{"compound": "Al2Ir5La", "space_group": "I4/mmm", "system": "using the LaPt5Al2 cell parameters", "method": "HSE06", "remark": "without LO-TO splitting", "top zone-centre optical mode [1/cm]": 341}
{"compound": "SnTaV2", "space_group": "Cmcm", "system": "using the Ti2TaSn cell parameters", "method": "MACE-MPA-0 (machine-learned potential)", "remark": "without LO-TO splitting", "top zone-centre optical mode [1/cm]": 210}